## CaZn₃Al₂ [P6/mmm, hexagonal]
DFT (r2SCAN) results
modulus of the zinc nuclear quadrupole coupling e²Qq/h: 3.01 MHz
highest Zn NQR frequency: 0.827 MHz
electric field gradient V_zz at Al: -1.55 ×10²¹ V/m²
asymmetry parameter of the electric field gradient at Al: 0.00
modulus of the aluminum nuclear quadrupole coupling e²Qq/h: 5.50 MHz
highest Al NQR frequency: 1.65 MHz

## Ca2Zn6Sn3 [P-62m]
DFT (r2SCAN) results
E_f: -0.28 eV atom⁻¹